DFT results

Task: estimate the harmonic transition-state theory on r²SCAN+rVV10//rev-vdW-DF2 result for the reaction (CH3)2NNH2* → CH3N(CH2)NH2* + H* on Ru(0001) precovered with 2.9 CH2CHCH2 per nm² (1.02 nm² cell) (remark: the same calculation in rev-vdW-DF2 missed its lab check on clean surfaces' barriers; may be too fast, as any rise to the separated fragments isn't counted).
Answer: log10 of the rate constant of the forward reaction in s⁻¹ at 200 °C 8.7, log10 of the rate constant of the forward reaction in s⁻¹ at 300 °C 9.4 and log10 of the rate constant of the forward reaction in s⁻¹ at 400 °C 9.9

Q: What does r²SCAN+rVV10 give for the Cr/o-Hf0.5Zr0.5O2/Cr stack in short circuit ((001)-oriented Pca2_1 film, (110)-oriented metal) (8 cation planes thick, ordered alloy, bcc Cr strained to fit the film, abrupt single-domain model, polarization counted from cubic fluorite, polarized from bottom to top, with one O moved from the film's outermost layer into the electrode at the top interface, one per 79 Å², neutral cell, planes counted from the interface that the polarization points away from) (remark: not checked against measurements; the electrode is strained by up to 5.4%)?
A: The band shift due to the defect at cation plane 1, relative to EF is -0.01 eV, the band shift due to the defect at cation plane 2, relative to EF is -0.02 eV, the band shift due to the defect at cation plane 3, relative to EF is -0.03 eV, the band shift due to the defect at cation plane 4, relative to EF is -0.04 eV, the band shift due to the defect at cation plane 5, relative to EF is -0.05 eV and the band shift due to the defect at cation plane 6, relative to EF is -0.07 eV.

Q: What does B3LYP-D4/C-PCM give for the intermediate in the aqueous cleavage of the B-O bond of B(OH)F-OSi(OH)3 (a cluster model of borosilicate glass) by H2PO4⁻ (3 further explicit waters, etchant at 1 mol/L, associative path; at this point: adduct)?
A: The B–O(leaving group) distance is 1.442 Å.

Q: What does harmonic transition-state theory on r²SCAN+rVV10//rev-vdW-DF2 give for the reaction AlH2Cl* → AlH2* + Cl* on Al-terminated NiAl(100) (remark: the same calculation in rev-vdW-DF2 missed its lab check on barriers; an earlier saddle may be higher)?
A: The log10 of the rate constant of the forward reaction in s⁻¹ at 200 °C is 9.2, the log10 of the rate constant of the forward reaction in s⁻¹ at 300 °C is 9.7, the log10 of the rate constant of the forward reaction in s⁻¹ at 400 °C is 10.0, the log10 of the backward rate constant in site⁻¹ s⁻¹ at 300 °C and unit coverages is 8.0 and the log10 of the fraction of gas-phase collisions with the surface that lead to reaction at 300 °C is 0.0.

Task: estimate the r²SCAN molecular dynamics result for the recoil ejection of Br from the surface of pristine Ge(100) in the p(2×2) buckled-dimer reconstruction after an uptake of 6.3 Br atoms nm⁻² (T = 0 K, cell area A = 1.28 nm², E_recoil = 3.941 eV, outward and ⊥ surface, outermost Br bound to 1 surface Ge, single trajectory).
Answer: restoring force on the bromine atom at t = 17.28 fs 2.10 eV/Å, restoring force on the bromine atom at t = 38.39 fs 1.84 eV/Å, restoring force on the bromine atom at t = 64.73 fs 1.42 eV/Å, restoring force on the bromine atom at t = 98.61 fs 0.66 eV/Å and restoring force on the bromine atom at t = 134.61 fs 0.32 eV/Å

Q: What does r2SCAN give for an O vacancy complexed with N substituting for O in β-gallium sesquioxide (at O sites with 4 Ga neighbors (average 2.01 Å) and 3 Ga neighbors (average 1.87 Å), spin moment 1 μB in the +2 charge state and 0 μB in the +1 charge state, with the +1 charge state in a metastable structure) (remark: this method missed its lab check)?
A: The (2+/1+) CTL above the VBM is 1.47 eV and the (2+/1+) CTL below the CBM is 1.55 eV.

Task: estimate the optB88-vdW//rev-vdW-DF2 result for the reaction MoCl4* + Si* → MoCl3* + SiCl* on Si-terminated Mo5Si3(110) (remark: the same calculation in rev-vdW-DF2 missed its lab check; a bond is so stretched that an adsorbate may be little more than its pieces; the barrier may be far too high, as the path may not begin at the reactant's lowest pose; the path may not begin at the reactant's pose).
Answer: E_act vs. separately adsorbed reactants 0.62 eV

Task: estimate the r²SCAN+rVV10 result for a top Sc atom (originally bonded to 6 F) carrying 2 OCH3 (the surface has 2 F fewer) on ScF3(100) at its sixfold site (1.62 nm² cell).
Answer: net Bader charge on the Sc atom 2.22 e, total Bader charge on the ligands -1.31 e, displacement of the Sc atom away from the surface -0.32 Å, minimum bond length of the Sc atom to the surface 2.02 Å and number of remaining Sc–surface bonds 4